Calculated properties

At the r²SCAN level, Ni at the symmetric Σ9 (221)[1-10] tilt GB in Rh (fcc) (areal solute density 1.15 atoms/nm²) (remark: this method missed its lab check) shows a segregation energy from its most stable site in bulk Rh (negative if bound) (most stable site) of -0.10 eV.